Computed values

crystal  symmetry  system  functional  result
Sr2Ca2As2O (110)  I4/mmm  outermost layer a half-occupied layer of Ca, subsurface Sr2As2O  r2SCAN+rVV10  outward displacement of the outermost Ca atoms relative to the slab centre -0.35 Å
ScAg4 (110)  I4/m  outermost layer Ag, subsurface Ag and Sc  r2SCAN meta-GGA  outward displacement of the outermost Ag atoms relative to the slab centre -0.06 Å
paolovite (Pd2Sn)  -  (100) surface plane, outermost layer Pd, subsurface Pd and Sn  r2SCAN meta-GGA  outward displacement of the outermost Pd atoms relative to the slab centre -0.29 Å
Mg3Ta2O8 (010)  C2/c  outermost layer 2 Mg, subsurface 2 O  r2SCAN meta-GGA  outward displacement of the outermost Mg atoms relative to the slab centre -0.81 Å
SrNbO3  Pnma  (001) surface, ending in 2 O over O  r2SCAN meta-GGA  outward displacement of the outermost O atoms relative to the slab centre -0.32 Å
KPO2F2  Pnma  (100) surface, ending in half a plane of F over K  r2SCAN meta-GGA  outward displacement of the outermost F atoms relative to the slab centre 0.06 Å
ZrCuSiAs-type LaZnAsO (101)  P4/nmm  outermost layer As, subsurface ZnO  r2SCAN meta-GGA  outward displacement of the outermost As atoms relative to the slab centre 0.00 Å
La2CoGa6 (111)  Fm-3m  outermost layer 3 Ga, subsurface La  r2SCAN meta-GGA  outward displacement of the outermost Ga atoms relative to the slab centre -0.13 Å
SiB3 (011)  Imma  outermost layer 2 B, subsurface SiB3  r2SCAN meta-GGA  outward displacement of the outermost B atoms relative to the slab centre -0.07 Å
Cu3AsS4 (100)  P-43m  outermost layer a half-occupied layer of Cu, subsurface 2 S  r2SCAN meta-GGA  outward displacement of the outermost Cu atoms relative to the slab centre -1.05 Å
CaZnSi2O6 clinopyroxene (11-1)  -  outermost layer CaO, subsurface SiO  r2SCAN meta-GGA  outward displacement of the outermost O atoms relative to the slab centre -0.06 Å; outward displacement of the outermost Ca atoms relative to the slab centre -0.22 Å
LaRh2SnGe  P4/nmm  (100) surface, ending in LaRh2SnGe over LaRh2SnGe  r2SCAN meta-GGA  outward displacement of the outermost La atoms relative to the slab centre -0.26 Å; outward displacement of the outermost Sn atoms relative to the slab centre 0.36 Å; outward displacement of the outermost Ge atoms relative to the slab centre -0.09 Å